DFT results

compound, symmetry, functional, remark, heat of formation [eV/atom]
hexagonal B3 Ga2 In1 N6, P-62m, PET-OMat-S+D3(BJ) (machine-learned potential), -, 0.41
tetragonal Mo1 Rh4, I4/mmm, r²SCAN+SOC, doubtful: it includes the strain energy of another functional's geometry, -0.08
trigonal Ga2 Se1 Te1, P3m1, r²SCAN+D3(BJ), -, -0.52
monoclinic Ca2 N2 Sn1, C2/m, PBEsol, -, -0.65
AgPt4Zn3, I4/mmm, r2SCAN, -, -0.46
tetragonal Bi1 Lu2 N1, P4/nmm, LDA, doubtful: it includes the strain energy of another functional's geometry, -1.40
monoclinic As4 Be1 Mg1 Pb1 Si1, C2, PET-MAD-S 1.6+D3(BJ) (machine-learned potential), -, -0.22
Au9CuNi2, Cmmm, HSE06, doubtful: it includes the strain energy of another functional's geometry, 0.04
Ti5Se3S, Cm, MACE-MPA-0 (machine-learned potential), -, -1.13
orthorhombic Au2 Cd1 Se2 Si1 Te2, Fmm2, WC, doubtful: it includes the strain energy of another functional's geometry, -0.10
tetragonal Fe3 Mn1 Ni3 Pt1, P-4m2, PET-OMat-S (machine-learned potential), -, -0.05
cubic Fe4 V1 W1, F-43m, BEEF-vdW, doubtful, 0.03